Computed values

We ran HSE06 on a Ge atom (bonded to 4 Si at 2.38 to 2.40 Å; 2.6 Å from the defect's centre; 7.7 Å into the Si0.5Ge0.5 from the other interface) at interstitial H (charge -1; 7.5 Å into the Si0.5Ge0.5 from the interface) in a stack of heteroepitaxial Si0.5Ge0.5 on Si(001) constrained to the substrate's in-plane lattice constant (remark: one small model of the interface) and found that its q_IAO(Ge) in the ground state is -0.08 e.
When a surface O atom (bonded to 2 H and 2 La; donating 2 H bonds to O; 0.3 Å above the adsorbate-free surface's top heavy atom) beside reacted HBr (split into Br (on La) and H (on O)) on hydroxylated hexagonal La2O3(0001), with 10.0 OH per nm² (coverage 0.83 per nm²) is calculated with r2SCAN+rVV10 (remark: one of several forms of this termination; the surface is metastable, as it has a lower form; other products may be lower), the O-H bond length (min) is 0.97 angstrom, the largest bond length d(O–H) is 1.02 angstrom, the O-La bond length (min) is 2.60 angstrom, the largest bond length d(O–La) is 3.05 angstrom and the H···O length of the shortest donated hydrogen bond is 1.55 angstrom.
We ran HSE06//r2SCAN+rVV10 on Pt₁/h-BN monolayer (single adatom) (remark: the same calculation in r2SCAN+rVV10 missed its lab check on barriers) and found that its hopping diffusion barrier E_hop along the lowest-barrier direction is 0.693 eV.
We ran r2SCAN on a Ga atom (bonded to 4 O; 3.22 Å from the defect) at interstitial H (charge -1; as H on metal; nearest metals Ga at 1.6 Å, Zn at 2.1 Å, In at 2.8 Å, Zn at 3.0 Å and Zn at 3.2 Å) in In-Ga-Zn oxide (amorphous, 1:2:1 metal atomic ratio) (remark: such values missed their lab check; a learned potential made the glass; usually not the lowest form at this charge) and found that its ⁷¹Ga quadrupolar coupling constant C_Q is -22.1 MHz and its EFG tensor asymmetry is 0.70.
When the oxygen vacancy with added nitrogen near the interface between GeO2 and (001) germanium (in the amorphous GeO2, 0.4 Å away from interface 1) is calculated with HSE06 (remark: one site in one model; this method missed its lab check), the A_iso(14N) of the atom with the highest spin population, q = 0 is 19.8 MHz.
When an In atom (bonded to 5 O at 1.98 to 2.42 Å; 4.8 Å from the defect's centre; 0.6 Å into the amorphous SiO2 from the interface) at an O vacancy with added S (charge +6; 2.8 Å into the amorphous InGaZnO4 from the interface) in a stack of amorphous SiO2 on amorphous InGaZnO4 is calculated with r2SCAN ΔSCF on HSE06 geometries (remark: atoms' shifts narrowly missed their lab check; one small model of the interface; includes a wider rearrangement of the stack; an unsure alignment; atoms move off their sites; the passivant doesn't stay bonded at the defect; includes this model's interface dipole), the ΔBE(In 3d) vs. the interior mean of defect-free amorphous InGaZnO4 is 1.29 eV.
When Ti2AlN [P63/mmc] (MAX-phase structure) is calculated with RPBE, the lattice parameter along the a axis is 3.012 angstrom and the lattice constant c is 13.735 angstrom. In experiments on it, a = 2.991 Å (hexagonal H phase).
We ran PBEsol ΔSCF on r2SCAN geometries on the (V_O + Ge_Y) complex in cubic Y2O3 (charge +3, on the Y site with 6 O at 2.25 to 2.33 Å, atom: O with 1 Ge at 1.81 Å and 3 Y at 2.37 to 2.72 Å, 1.8 Å from the defect) (remark: such values missed their lab check) and found that its binding-energy shift of the O 1s photoemission peak from its position in the defect-free material is 1.74 eV.
We ran BEEF-vdW on rev-vdW-DF2 geometries on an ordered monolayer of the carboxylic acid C9H18O2 (R-COOH → RCOO* + H*, R = octyl, H* on a surface anion) on anatase-type TiO2 with a clean exposed (101) plane (packing density 5.17 molecules/nm², 2 per supercell) (remark: this kind of calculation missed its lab check; such changes were mostly too negative) and found that its coating-induced vacuum level shift without band bending is -0.74 eV.
When cyclo[C(CH2CH3)(SiI)CHCHCHCH] on NiSi(010), terminated by both Ni and Si, axes b < a < c is calculated with rev-vdW-DF2 (remark: some starts fell apart, so it may be short-lived), the net adsorbate charge (Bader partitioning of the electron density) is -1.19 e, the work-function difference between the surface with and without the adsorbate, one adsorbate per 1.16 nm² is -0.75 eV and the highest harmonic vibrational frequency of the adsorbate is 3086 cm^-1.
When the (O_i + Hf_Si) complex in beta-Si3N4 (net magnetization 1 μB (q = -1), 0 μB (q = -2), metastable geometry for q = -1) is calculated with HSE06 (remark: one charge is never the lowest (negative U); such values missed their lab check), the emission FWHM at 0 K for electron capture in charge state -1 is 0.61 eV and the FWHM at 0 K of the luminescence from hole capture by a centre of charge -2 is 0.56 eV.
We ran transition-state theory on RPBE with r2SCAN+rVV10's prefactor on a lone Pd adatom on stepped Zn(0001) at the B step (triangular microfacet) (remark: the same calculation in r2SCAN+rVV10 missed its lab check on barriers; a lower route may have been missed; a lower site may have been missed; the adatom is metastable, as it's lower once it enters or rearranges the surface) and found that its hopping rate per path for step descent at 25 °C is 0.63 s⁻¹, its hopping rate per path for step descent at 100 °C is 200 s⁻¹, its hopping rate per path for step descent at 250 °C is 140000 s⁻¹ and its hopping rate per path for step descent at 400 °C is 5.4e+06 s⁻¹.